Simulation summary

| Formula | Space group | System | Functional | Remark | Result |
|---|---|---|---|---|---|
| tetragonal AuCu2Zn | I4/mmm | - | optB88-vdW | - | density of states N(E) averaged over approximately E_F ± 0.2 eV 0.287 states/eV per atom; Fermi velocity averaged over the Fermi surface 11.82 10⁵ m/s |
| orthorhombic MoPAs | Cmc21 | -2.25% biaxial strain in the (001) plane, other dimensions held | r2SCAN | - | density of states N(E) averaged over approximately E_F ± 0.2 eV 0.146 states/eV per atom; E(ε) − E(0) 21.69 meV per atom; mean in-plane stress σ_∥ (positive = tensile) -10.29 GPa |
| trigonal ZrHfS3Te | P3m1 | -1% biaxial strain in the (0001) plane | rVV10 | - | density of states N(E) averaged over approximately E_F ± 0.2 eV 0.272 states/eV per atom; E(ε) − E(0) 1.729 meV per atom; mean in-plane stress σ_∥ (positive = tensile) -1.109 GPa |
| rhombohedral In2Ga3As3Bi2 | R3m | - | TPSS | - | density of states N(E) averaged over approximately E_F ± 0.2 eV 0.119 states/eV per atom |
| Sc2SnO | R-3m | - | r2SCAN+D3(BJ)-ATM | - | density of states N(E) averaged over approximately E_F ± 0.2 eV 0.454 states/eV per atom; Fermi velocity averaged over the Fermi surface 5.185 10⁵ m/s |
| trigonal Y3PtZn2 | P-3m1 | - | HSE06 | - | density of states N(E) averaged over approximately E_F ± 0.2 eV 0.509 states/eV per atom |
| trigonal Th2NBiO | P3m1 | - | PBEsol | - | density of states N(E) averaged over approximately E_F ± 0.2 eV 0.297 states/eV per atom; Hill shear modulus 53.25 GPa; VRH Young's modulus 138.4 GPa; C11 175.9 GPa; C12 89.18 GPa; C13 82.75 GPa |
| tetragonal Y3Mg2In | P4/mmm | on the lattice of Y3Ag2In | optB88-vdW | - | density of states N(E) averaged over approximately E_F ± 0.2 eV 1.036 states/eV per atom |
| orthorhombic Mg3Au2Cu | Cmmm | on the lattice of Mg3Ir2Cu | r2SCAN | - | density of states N(E) averaged over approximately E_F ± 0.2 eV 0.250 states/eV per atom |
| ZnAg | R-3m | on the lattice of AuAg | LDA | - | density of states N(E) averaged over approximately E_F ± 0.2 eV 0.286 states/eV per atom; Fermi velocity averaged over the Fermi surface 11.99 10⁵ m/s; direction-averaged ω_p 8.605 eV; in-plane Drude plasma frequency 8.365 eV; ω_p ∥ c 9.066 eV; (ρλ)_avg over directions 9.135 10⁻¹⁶ Ω m² |
| monoclinic Rh2Co3Ni | C2/m | +2% uniaxial strain along [001] | LDA | - | density of states N(E) averaged over approximately E_F ± 0.2 eV 1.551 states/eV per atom; spin polarisation in the vicinity of the Fermi level -14.30 %; highest spin magnetic moment among all atomic sites 1.725 μB |
| orthorhombic SnSi3 | Cmcm | -3% biaxial strain in the (001) plane | SG4 | - | density of states N(E) averaged over approximately E_F ± 0.2 eV 0.171 states/eV per atom; E(ε) − E(0) 18.55 meV per atom; mean in-plane stress σ_∥ (positive = tensile) -3.924 GPa |
| hexagonal MgZn6In | P-6m2 | on the lattice of MgCu6In | r2SCAN+rVV10 | - | density of states N(E) averaged over approximately E_F ± 0.2 eV 0.262 states/eV per atom |
| hexagonal Y2In | P63/mmc | -1.2% uniaxial strain along [1-100] | r2SCAN | - | density of states N(E) averaged over approximately E_F ± 0.2 eV 1.292 states/eV per atom; E(ε) − E(0) 0.657 meV per atom; σ_uniaxial (tensile > 0) -0.665 GPa |
| rock salt CdO | - | - | LDA | - | density of states N(E) averaged over approximately E_F ± 0.2 eV 0.228 states/eV per atom; Fermi velocity averaged over the Fermi surface 2.430 10⁵ m/s |
| orthorhombic Cu2CdVS2Se2 | Fmm2 | - | PBEsol | - | density of states N(E) averaged over approximately E_F ± 0.2 eV 0.359 states/eV per atom; spin polarisation in the vicinity of the Fermi level 99.73 %; highest spin magnetic moment among all atomic sites 1.015 μB |
| orthorhombic La2B3C | Imm2 | - | HSE06 | - | density of states N(E) averaged over approximately E_F ± 0.2 eV 0.220 states/eV per atom |
| hexagonal TaWInC | P-6m2 | - | rev-vdW-DF2 | - | density of states N(E) averaged over approximately E_F ± 0.2 eV 0.448 states/eV per atom |
| L12 Pt3Pb | Pm-3m | - | PBEsol | - | density of states N(E) averaged over approximately E_F ± 0.2 eV 0.297 states/eV per atom; Fermi velocity averaged over the Fermi surface 2.969 10⁵ m/s |
| Ag5Sn | R32 | +3.6% biaxial strain in the (10-10) plane | MVS | - | density of states N(E) averaged over approximately E_F ± 0.2 eV 0.249 states/eV per atom |
| cubic MnSi2 | Fm-3m | - | PBEsol | - | density of states N(E) averaged over approximately E_F ± 0.2 eV 0.811 states/eV per atom; Fermi velocity averaged over the Fermi surface 4.097 10⁵ m/s; spin polarisation in the vicinity of the Fermi level -25.17 %; highest spin magnetic moment among all atomic sites 1.348 μB |
| tetragonal Ag2SiSn | P4/mmm | - | LDA | - | density of states N(E) averaged over approximately E_F ± 0.2 eV 0.348 states/eV per atom |
| tetragonal FeSi2 | P4/mmm | - | r2SCAN | - | density of states N(E) averaged over approximately E_F ± 0.2 eV 0.381 states/eV per atom; Fermi velocity averaged over the Fermi surface 2.621 10⁵ m/s |
| SnGe3C2 | P3m1 | -1.6% biaxial strain in the (0001) plane | r2SCAN+D3(BJ) | - | density of states N(E) averaged over approximately E_F ± 0.2 eV 0.135 states/eV per atom |
| MgCu2Sn2 | C2/m | - | r2SCAN | - | density of states N(E) averaged over approximately E_F ± 0.2 eV 0.282 states/eV per atom |
| orthorhombic BaSrAg4 | Immm | - | LDA | - | density of states N(E) averaged over approximately E_F ± 0.2 eV 0.378 states/eV per atom |
| Sr2AlO4 | I4/mmm | - | HSE12s | doubtful: the average over energy may be far from the value at the Fermi level itself, and can even change the other way | density of states N(E) averaged over approximately E_F ± 0.2 eV 0.695 states/eV per atom |
| Pt2AgAu5 | I4/mmm | - | r2SCAN | - | density of states N(E) averaged over approximately E_F ± 0.2 eV 0.379 states/eV per atom |
| YAu2Si2 | I4/mmm | - | PBEsol | - | density of states N(E) averaged over approximately E_F ± 0.2 eV 0.241 states/eV per atom |
| cubic MnPb | P213 | - | r2SCAN | - | density of states N(E) averaged over approximately E_F ± 0.2 eV 0.500 states/eV per atom; spin polarisation in the vicinity of the Fermi level -37.94 %; highest spin magnetic moment among all atomic sites 4.218 μB |
| orthorhombic Y3SbSe2 | Immm | - | vdW-DF-cx | - | density of states N(E) averaged over approximately E_F ± 0.2 eV 0.448 states/eV per atom |
| orthorhombic TiTaNb2 | Pmmm | on the lattice of TiTaW2 | r2SCAN+SOC | - | density of states N(E) averaged over approximately E_F ± 0.2 eV 1.411 states/eV per atom; Fermi velocity averaged over the Fermi surface 4.368 10⁵ m/s |